At the DD-PBE0 on HSE06 geometries level, the Ta_Zr-H_i associate in monoclinic O2Zr (charge +1, spin 1/2, about C1 symmetry, nucleus: Zr with 7 O at 2.05 to 2.25 Å, 3.4 Å from the atom with the most spin) (remark: hardly checked against measurements for such a metal; this charge is never the stable one; the isotropic part is numerically unsure by about 3 MHz; the isotropic part lacks core polarization) shows an isotropic hyperfine parameter a for zirconium-91 of -12.3 MHz.